First-principles data

With r2SCAN shifted to the HSE06 gap, we obtain for trigonal RbInHfF6 (rubidium indium hafnium fluoride) [P-31c] an onset of direct absorption at 1 per μm of 3.27 eV, a calculated onset above band gap of 0.00 eV, an onset of direct absorption at 10 per μm of 3.45 eV, a direct absorption at 589 nm of 0.00 per μm and an efficiency of an ideal solar cell 0.5 μm thick by direct absorption of 2.4 %.